When quaternary Heusler CoFeCrGe in F4̄3m is calculated with DFT (PBEsol), the volume is 11.2 Å³ per atom.
When Al₄CuIr₃ in P2/m is calculated with DFT (r2SCAN), the volume is 13.6 Å³ per atom.
When Ga₂Ni₄YLa in P6̄m2 (+1.2% biaxial strain in the (0001) plane) is calculated with HLE17, the density of states within about 0.2 eV of the Fermi level is 0.719 states/eV per atom.
When V₃S₅Se in P3m1 is calculated with rev-vdW-DF2, the net magnetic moment is 0.23 μB per atom.
When SnGe₃Se₄ in Pmmm is calculated with DFT (r2SCAN), the formation energy is -0.19 eV per atom.
When CuFeHf₄P₂ in Pm (+1% uniaxial strain along [001]) is calculated with DFT (PBEsol), the density of states within about 0.2 eV of the Fermi level is 0.630 states/eV per atom, the energy relative to the unstrained cell is 0.712 meV/atom and the uniaxial stress, positive in tension is 1.801 GPa.
When MnWP2 in P63/mmc is calculated with HSE03, the calculated band gap is 0.00 eV.
When ZnCa₂Sb₂ in C2/m (+2% biaxial strain in the (010) plane, other dimensions held) is calculated with hybrid DFT (HSE06), the calculated smallest direct gap is 0.386 eV, the energy relative to the unstrained cell is 6.569 meV/atom and the mean in-plane stress, positive in tension is 1.809 GPa.